DFT results

formula & case & functional & remark & result \\
\hline
initially bare m-WO₃(001) at an oxygen replacement density of 0.9 nm⁻², with 2 Cl taking the place of each O & 1.08 nm² supercell & r2SCAN+rVV10 & - & mean Bader charge before the modification (surface W bonded to 1 Cl of the added atoms) 3.12 e; mean Bader charge after the modification (surface W bonded to 1 Cl of the added atoms) 3.10 e; mean length of the intact back bonds to O before the modification (surface W bonded to 1 Cl of the added atoms) 1.929 Å; mean length of the intact back bonds to O after the modification (surface W bonded to 1 Cl of the added atoms) 1.907 Å \\
initially bare MgO(100) after replacing 0.7 O per nm² with S & 1.41 nm² supercell & r2SCAN+rVV10 & - & mean Bader charge before the modification (surface Mg bonded to 1 S of the added atoms) 1.74 e; mean Bader charge after the modification (surface Mg bonded to 1 S of the added atoms) 1.73 e; mean length of the intact back bonds to O before the modification (surface Mg bonded to 1 S of the added atoms) 2.094 Å; mean length of the intact back bonds to O after the modification (surface Mg bonded to 1 S of the added atoms) 2.104 Å \\
ZrN (100) surface, bare before adsorption, with 9.5 × 10¹⁴ H atoms/cm² adsorbed & 0.84 nm² supercell & r2SCAN+rVV10 & - & mean Bader charge before the modification (surface Zr bonded to 2 H of the added atoms) 1.99 e; mean Bader charge after the modification (surface Zr bonded to 2 H of the added atoms) 2.24 e; mean length of the intact back bonds to N before the modification (surface Zr bonded to 2 H of the added atoms) 2.268 Å; mean length of the intact back bonds to N after the modification (surface Zr bonded to 2 H of the added atoms) 2.321 Å \\
initially clean rutile SnO₂(110) with 4.7 adsorbed HBr molecules per nm² & 1.29 nm² supercell & r2SCAN+rVV10 & sensitive to the slab's thickness & mean Bader charge before the modification (surface Sn bonded to 1 Br of the added atoms) 2.53 e; mean Bader charge after the modification (surface Sn bonded to 1 Br of the added atoms) 2.48 e; mean length of the intact back bonds to O before the modification (surface Sn bonded to 1 Br of the added atoms) 2.035 Å; mean length of the intact back bonds to O after the modification (surface Sn bonded to 1 Br of the added atoms) 2.072 Å \\
bare TaN(100) in the cubic structure following hydrogen adsorption, 10.4 × 10¹⁴ cm⁻² H added & 0.77 nm² supercell & r2SCAN+rVV10 & a rebuilt layer, which a real surface needn't reach; the slab may be too thin; the starting surface has a lower form & mean Bader charge before the modification (lifted surface Ta bonded to 4 H of the added atoms) 1.66 e; mean Bader charge after the modification (lifted surface Ta bonded to 4 H of the added atoms) 1.22 e; mean length of the intact back bonds to N before the modification (lifted surface Ta bonded to 4 H of the added atoms) 2.325 Å; mean length of the intact back bonds to N after the modification (lifted surface Ta bonded to 4 H of the added atoms) 2.137 Å \\
hydroxylated α-Al2O3(1-102), with 4.1 terminal OH and 4.1 bridging OH per nm², after adsorbing 0.8 HCl per nm² & 1.22 nm² supercell & r2SCAN+rVV10 & the starting surface has a lower form & mean Bader charge before the modification (surface Al bonded to 1 Cl of the added atoms) 2.60 e; mean Bader charge after the modification (surface Al bonded to 1 Cl of the added atoms) 2.58 e; mean length of the intact back bonds to O before the modification (surface Al bonded to 1 Cl of the added atoms) 1.970 Å; mean length of the intact back bonds to O after the modification (surface Al bonded to 1 Cl of the added atoms) 1.931 Å \\
SrO-terminated tetragonal SrTiO₃(001), initially clean, with 9.9 HBr nm⁻² adsorbed & 1.21 nm² supercell & r2SCAN+rVV10 & a lower structure may exist; a rebuilt layer, which a real surface needn't reach & mean Bader charge before the modification (surface Sr bonded to 3 Br of the added atoms) 1.61 e; mean Bader charge after the modification (surface Sr bonded to 3 Br of the added atoms) 1.66 e; mean length of the intact back bonds to O before the modification (surface Sr bonded to 3 Br of the added atoms) 2.699 Å; mean length of the intact back bonds to O after the modification (surface Sr bonded to 3 Br of the added atoms) 2.704 Å \\
21.7 O per nm² adsorbed on fully H-capped Ge(111) (one H on every topmost Ge) & 1.25 nm² supercell & r2SCAN+rVV10 & a rebuilt layer, which a real surface needn't reach & mean Bader charge before the modification (surface Ge bonded to 3 O of the added atoms) 0.12 e; mean Bader charge after the modification (surface Ge bonded to 3 O of the added atoms) 1.85 e; mean length of the intact back bonds to Ge before the modification (surface Ge bonded to 3 O of the added atoms) 2.439 Å; mean length of the intact back bonds to Ge after the modification (surface Ge bonded to 3 O of the added atoms) 2.418 Å \\
initially bare 4H-SiC(112̄0) slab + 29.8 F nm⁻² & 1.07 nm² supercell & r2SCAN+rVV10 & a rebuilt layer, which a real surface needn't reach & mean Bader charge before the modification (surface Si bonded to 1 F of the added atoms) 2.90 e; mean Bader charge after the modification (surface Si bonded to 1 F of the added atoms) 3.03 e; mean length of the intact back bonds to C before the modification (surface Si bonded to 1 F of the added atoms) 1.889 Å; mean length of the intact back bonds to C after the modification (surface Si bonded to 1 F of the added atoms) 1.859 Å \\
hydroxylated bixbyite Y2O3(111), with 3.1 bridging OH per nm², after adsorbing 2.1 HCl per nm² & 1.94 nm² cell & r2SCAN+rVV10 & a rebuilt layer, which a real surface needn't reach & mean Bader charge before the modification (surface O bonded to 1 H of the added atoms) -1.47 e; mean Bader charge after the modification (surface O bonded to 1 H of the added atoms) -1.36 e; mean length of the intact back bonds to Y before the modification (surface O bonded to 1 H of the added atoms) 2.235 Å; mean length of the intact back bonds to Y after the modification (surface O bonded to 1 H of the added atoms) 2.451 Å \\